Computed values

Si at the coincidence interface of Mo(110) with N-terminated wurtzite AlN(000-1), one solute atom per 0.84 nm², matched at 6:5 surface cells, rotated by 19.5°, AlN strained by 1.4% and -0.6% by r²SCAN (remark: not checked against measurements; an idealized interface, with no sites tried inside the AlN) -> surface segregation energy E_seg^surf relative to substitution in bulk Mo, solute on the Mo fracture surface (negative if bound) -1.19 eV
am-InGaZnO4, O atom (bonded to 4 Zn; 2.74 Å from the defect) at interstitial H (charge -1; as H on metal; nearest metals Zn at 1.6 Å, Zn at 1.7 Å, Zn at 3.0 Å, Ga at 3.1 Å and Zn at 3.2 Å) by HSE06 on r2SCAN geometries (remark: such values missed their lab check; a learned potential made the glass; usually not the lowest form at this charge) -> ¹⁷O quadrupolar coupling constant C_Q -2.03 MHz
O-deficient t-Hf0.75Zr0.25O2 (P42/nmc) with 3.12% of O sites vacant and uncompensated, zero pressure, one Hf24Zr8O62 SQS by LDA (remark: not checked against measurements) -> shortest axis of the pseudocubic unit cell 5.003 Å, middle pseudocubic lattice parameter 5.010 Å, longest edge of the pseudocubic cell 5.094 Å
the reactant complex of the gas-phase protolysis MoCl4 + HCOOH → Mo(HCOO)Cl3 + HCl, triplet by PBE0-D3(BJ)//ωB97X-D3(BJ) (remark: not checked against measurements) -> enthalpy minus the summed enthalpies of the isolated reactants, all at 298 K -65.7 kJ mol⁻¹
α-quartz SiO2 in P3221, interstitial Li, net spin 0 μB at charge +1 and 1 μB at charge 0 by HISS (remark: one charge is never the lowest (negative U); from an extrapolated curve; such values missed their lab check) -> relaxation energy in charge state 0, from the equilibrium geometry of charge state +1 3.04 eV, Huang-Rhys parameter for charge state 0, from the relaxed geometry of charge state +1 74
amorphous In-Ga-Zn oxide (In:Ga:Zn = 2:1:3), Zn atom (bonded to 4 O; 3.74 Å from the defect) at an O vacancy holding one H (charge +1; as H on metal; the missing O was bonded to 1 In and 2 Zn; nearest metals Zn at 2.0 Å, Zn at 2.2 Å, In at 2.5 Å, Zn at 3.0 Å and In at 3.1 Å) by HSE06 on r2SCAN geometries (remark: such values missed their lab check; a learned potential made the glass) -> C_Q (e²qQ/h) of ⁶⁷Zn 12.5 MHz
polar Pca2₁ phase of Hf0.5Zr0.5O2 with 6.25 cat.% Gd and compensating vacancies on 1.56% of O sites, (001) film, +3% biaxial strain, one Hf15Zr15Gd2O63 SQS, lowest-barrier unconstrained switching path found, 32 f.u. by HSE06 on r2SCAN+rVV10 geometries (remark: 4f levels left out) -> calculated bandgap (at the transition state) 4.9 eV
silicon (Si), tin–carbon defect pair (Sn(Si)–C(i)), charge -1, spin 1/2, about Cs symmetry, nucleus: Si with 4 Si at 2.35 to 2.36 Å, 4.17 Å from the atom with the most spin by DD-PBE0 on HSE06 geometries (remark: probably depends on the cell's size; the isotropic part lacks core polarization) -> isotropic HFCC of ²⁹Si -24.9 MHz, ²⁹Si anisotropic hyperfine parameter b (with A∥ = a + 2b) -0.19 MHz